Computed values

| Formula | Symmetry | Case | Functional | Remark | Result |
|---|---|---|---|---|---|
| tetragonal AgAl intermetallic | No. 107 | neutral vacancy on the Ag sublattice (VAg) (site 4 of 4), supercell size: 24 atoms | HSE06 | - | density of states within about 0.4 eV of the Fermi energy 0.324 states/eV per atom |
| orthorhombic GaIn4P4As(100) | No. 44 | 8.2 Å thick film | r2SCAN | - | valence band maximum below the vacuum level 5.29 eV |
| monoclinic CaGe4O9 | No. 5 | - | r2SCAN | - | electron band mass 0.36 m0 |
| trigonal InGeGaTe3 | No. 156 | Si dopant on a Ga site (SiGa), 1/4 substitution | LDA | doubtful: it includes the strain energy of another functional's geometry | ΔE_sub 0.65 eV |
| monoclinic Sr2Sc2O5 (strontium scandium oxide) | No. 12 | (010)-oriented surface, 8.2 Å thick film | HSE06 | - | theoretical direct gap Eg,dir 4.251 eV |
| Cu2MoSe4 | - | W substituting for Mo in a sheet, 1 in 4 | rSCAN | - | valence band maximum below the vacuum level 5.49 eV |
| orthorhombic Hf3RhCo2 intermetallic | No. 65 | (100)-oriented surface, 9.0 Å thick film | PBEsol | - | theoretical energy band gap 0.00 eV |
| orthorhombic cobalt arsenic sulfide (CoAsS) | No. 31 | Cl dopant on a S site (ClS), 1/8 substitution | HSE06 | - | ΔE_sub 1.76 eV |
| Ni2Cu7 | P-31m | (10-10) surface, 7.5 Å film | PET-OMat-S (machine-learned potential) | - | surface energy per unit area 1.93 J/m² |
| VW2MoSi8 | P4/mmm | neutral Si-on-Mo antisite, 48-atom cell, from the pure elements | r²SCAN+SOC | doubtful: it includes the strain energy of another functional's geometry | formation energy 5.69 eV |
| triclinic HgCdSeTe | No. 1 | P dopant on a Te site (PTe) (site 2 of 3), 1/9 substitution | r2SCAN | - | unit cell dimension a 4.464 Å; b-axis lattice constant 8.979 Å; c lattice constant 9.968 Å; ⟨dNN⟩ (dopant site, 4-fold coordination) 2.496 Å; volumetric strain based on volume per atom -2.058 % |
| triclinic Pb6Te3SeBr4 | No. 1 | - | rev-vdW-DF2 | doubtful: it includes the strain energy of another functional's geometry | alloy formation enthalpy from the C2/m parent compounds Pb3Te2Br2 and Pb3Se2Br2 3.908 meV atom⁻¹ |